DFT results

According to r²SCAN+D3(BJ), Ge3N4 (space group I-43d) (remark: doubtful: it includes the strain energy of another functional's geometry) has an energy difference ΔE with respect to the P63/m phase of 47.31 meV per atom.
At the GFN1-xTB (tight binding) level, beta-Si3N4 (started as P63) shows an energy difference ΔE with respect to the P63/m phase of 0.00 meV per atom.